Calculated properties

When orthorhombic GeSnC [Imma] is calculated with optB86b-vdW (remark: doubtful: it includes the strain energy of another functional's geometry), the energy relative to the I41md ordering is -152.9 meV/atom. We ran MACE-MPA-0 (machine-learned potential) on tetragonal IrAlO4 [P-421m] and found that its energy relative to the I41md ordering is -13.49 meV/atom.